Calculated properties

LAK on r²SCAN geometries predicts that a Ga atom (bonded to 5 O; 3.34 Å from the defect) at an O vacancy (charge +2; the missing O was bonded to 2 Ga and 1 Zn; nearest metals Zn at 2.2 Å, Ga at 2.4 Å, Ga at 2.9 Å, Zn at 3.3 Å and Ga at 3.3 Å) in a-GaZnO (Ga:Zn = 5:1) (remark: such values missed their lab check; a learned potential made the glass; includes a lasting rearrangement of the glass) has a C_Q(⁷¹Ga) of -7.4 MHz.